DFT results

1. antimonselite (diantimony triselenide), Pb_Sb, Wyckoff 4c, CN = 6 (Se), d_avg = 2.95 Å: DD-RSH-CAM (remark: this method missed its lab check) highest thermodynamically stable charge state 1 e, lowest stable charge state -1 e
2. ferroelectric lithium metatantalate, Gd_Ta: r2SCAN with HSE06 band edges (remark: a further charge may be stable) highest thermodynamically stable charge state 2 e, lowest stable charge state -2 e
3. rutile germanium(IV) oxide in P42/mnm, Li_Ge: HSE06 (remark: a further charge may be stable) highest thermodynamically stable charge state 1 e, lowest stable charge state -3 e
4. luzonite-type Ga3AlAs4, W_Al, ordered phase of the alloy: DD-RSH-CAM highest thermodynamically stable charge state 1 e, lowest stable charge state -1 e
5. YAl3N4 in Cm, Br on N's site, an ordered alloy, on the 2a site with 4 Al neighbours at a mean 2.02 Å: DD-RSH-CAM (remark: a further charge may be stable; a lower state may be missing) highest thermodynamically stable charge state 2 e, lowest stable charge state 0.00 e
6. rhombohedral lanthanum aluminium oxide, Si_i: DD-RSH-CAM (remark: a further charge may be stable; a lower state may be missing; this method missed its lab check) highest thermodynamically stable charge state 4 e, lowest stable charge state 0.00 e
7. silicon carbodiimide nitride (Si2CN4) in Aea2, W_C: DD-RSH-CAM (remark: a further charge may be stable) highest thermodynamically stable charge state 2 e
8. InAlP2 in P-4m2, K on Al's site: DD-RSH-CAM (remark: a further charge may be stable) highest thermodynamically stable charge state 1 e, lowest stable charge state -2 e
9. YAG (yttrium aluminium garnet) in Ia-3d, Fe_Y: DD-RSH-CAM (remark: the carriers may be the host's own; a charge may not be stable; a further charge may be stable; this method missed its lab check) highest thermodynamically stable charge state 3 e
10. 1T-HfS2 in P-3m1, C on Hf's site: HSE06 (remark: a further charge may be stable) highest thermodynamically stable charge state 2 e, lowest stable charge state -2 e
11. rock-salt lead monoselenide, Cl_i: r2SCAN+rVV10 with HSE06 band edges (remark: a lower state may be missing; the guest may have taken a host atom's site; this method missed its lab check) highest thermodynamically stable charge state 1 e
12. galena (lead monosulfide), N_i: HSE06 (remark: a lower state may be missing; a charge may not be stable; this method missed its lab check) highest thermodynamically stable charge state 1 e
13. MgZnSe2 in P-4m2, Pt_Zn, ordered phase of the alloy: r2SCAN+rVV10 with HSE06 band edges (remark: a charge may not be stable) highest thermodynamically stable charge state 2 e
14. sphalerite ZnSe, potassium dopant on a zinc site: HSE06 (remark: not checked against measurements) highest thermodynamically stable charge state 1 e, lowest stable charge state -1 e
15. Bi3SbTe6 in R-3m, B_Te, chemically ordered alloy, 3a site, 6 Bi neighbors, mean bond length 3.26 Å: r2SCAN+rVV10 with HSE06 band edges (remark: a further charge may be stable; this method missed its lab check) highest thermodynamically stable charge state 5 e, lowest stable charge state -3 e
16. tetragonal zirconium(IV) oxide, Gd_Zr: HSE06 (remark: not checked against measurements) highest thermodynamically stable charge state 1 e, lowest stable charge state -1 e
17. zirconium(IV) silicate (ZrSiO4) in I41/amd, B_Zr: DD-RSH-CAM (remark: this method missed its lab check) highest thermodynamically stable charge state 3 e, lowest stable charge state -1 e
18. anosovite-type tritantalum pentanitride, F_i: DD-RSH-CAM (remark: a lower state may be missing; the guest may have taken a host atom's site; this method missed its lab check) highest thermodynamically stable charge state 5 e
19. alpha-tellurium(IV) oxide, Ba_Te: DD-RSH-CAM (remark: a further charge may be stable) highest thermodynamically stable charge state 0.00 e, lowest stable charge state -2 e
20. alpha-niobium(IV) oxide, H_i: DD-RSH-CAM (remark: a lower state may be missing; a further charge may be stable; not checked against measurements) highest thermodynamically stable charge state 1 e, lowest stable charge state 0.00 e
21. GaAlSb2 in P-4m2, Mg_i, ordered phase of the alloy: HSE06 (remark: a further charge may be stable; a lower state may be missing; this method missed its lab check) highest thermodynamically stable charge state 2 e
22. Ga7AlAs8 in F-43m, Te_As, ordered alloy, 16e Wyckoff site, 4-fold Ga coordination, average bond length 2.46 Å: HSE06 (remark: a further charge may be stable; this method missed its lab check) highest thermodynamically stable charge state 1 e, lowest stable charge state 0.00 e
23. Ga3AlP4 in P-43m, Zn_Al, ordered phase of the alloy: r2SCAN with HSE06 band edges (remark: this method missed its lab check) highest thermodynamically stable charge state 0.00 e, lowest stable charge state -1 e
24. InAl3As4 in P-43m, Fe_In, ordered phase of the alloy: DD-RSH-CAM (remark: this method missed its lab check) highest thermodynamically stable charge state 0.00 e, lowest stable charge state -1 e